BEEF-vdW predicts that Ge3Nb2Zr2 (space group C2/m) (+0.75% equibiaxial strain in (001)) has an average DOS within approximately ±0.2 eV of the Fermi level of 0.448 states/eV per atom.
GGA-PBEsol gives AuCd3Rh4 (space group P4/mmm) (constrained to the Rh4AuIn3 lattice) an average DOS within approximately ±0.2 eV of the Fermi level of 1.293 states/eV per atom.
LAK predicts that N3Sc2Sn (space group P-3m1) has an average DOS within approximately ±0.2 eV of the Fermi level of 0.217 states/eV per atom.
GGA-PBEsol gives FeRh4AuGa2 (space group P4/mmm) an average DOS within approximately ±0.2 eV of the Fermi level of 0.674 states/eV per atom, an electron spin polarization in an energy window around E_F of 0.30 %, a largest local spin magnetic moment μ_spin of 3.064 μB, an E_MCA (positive: easy axis, negative: easy plane) of 0.083 meV atom⁻¹, a magnetocrystalline anisotropy energy density (positive for an easy axis) of 0.958 MJ/m³ and an orbital magnetic moment of the most magnetic element of 0.064 μB.